* Fe2CoNi (F222, No. 22): MEAM (force field) Γ-point frequency of the computational cell's topmost phonon branch 298.7 cm^-1
* Cd5Se3Te2 (Imm2, No. 44), under biaxial strain of +1.6% in the (010) plane, other dimensions fixed: DFT-r2SCAN (remark: without LO-TO splitting) highest Γ-point phonon frequency 181 cm^-1
* In2PBi (I-42d, No. 122): DFT-PBEsol (remark: without LO-TO splitting) highest Γ-point phonon frequency 300 cm^-1
* HfVGe (P4/nmm, No. 129): DFT-r2SCAN ab-plane electron-phonon resistivity at room temperature 12.77 μΩ-cm, c-axis resistivity due to electron-phonon scattering at room temperature 29.82 μΩ-cm, dimensionless electron–phonon coupling λ_el-ph 0.196, electron mean free path λ (300 K) 11.02 nm